{"compound": "tetragonal CoPt3Fe12", "space_group": "P4/mmm, tetragonal", "method": "TM", "magnetic moment per atom [Bohr magnetons per atom]": 2.25}
{"compound": "hexagonal Ti3S", "space_group": "P6322, hexagonal", "method": "r2SCAN", "B_0 [GPa]": 126}
{"compound": "hexagonal MnAl6Pb2", "space_group": "P-62m, hexagonal", "method": "PBEsol", "magnetic moment per atom [Bohr magnetons per atom]": 0.06}
{"compound": "tetragonal GdMn2Si2", "space_group": "I4/mmm, tetragonal", "system": "+0.8% (001) biaxial strain", "method": "PBEsol", "computed energy gap [eV]": 0.00}
{"compound": "orthorhombic Hf4Zr2GaBi2", "space_group": "Amm2, orthorhombic", "method": "HSE06", "average DOS within approximately ±0.2 eV of the Fermi level [states/eV per atom]": 0.249}
{"compound": "monoclinic HfTiSe4", "space_group": "Cm, monoclinic", "method": "r²SCAN+D3(BJ)", "formation energy [eV/atom]": -1.41}
{"compound": "monoclinic ZnHg2S3", "space_group": "Cc, monoclinic", "method": "Stillinger-Weber (force field)", "Hill shear modulus [GPa]": 22.50, "VRH-averaged elastic modulus E [GPa]": 61.09, "Poisson's ratio (Voigt–Reuss–Hill average)": 0.357, "longitudinal wave speed c_L in a polycrystal [km s⁻¹]": 3.887, "aggregate shear-wave velocity V_S [km s⁻¹]": 1.832, "Debye temperature (elastic) [K]": 215.1}
{"compound": "orthorhombic W3CP", "space_group": "Cmcm, orthorhombic", "method": "optB88-vdW", "average DOS within approximately ±0.2 eV of the Fermi level [states/eV per atom]": 0.563}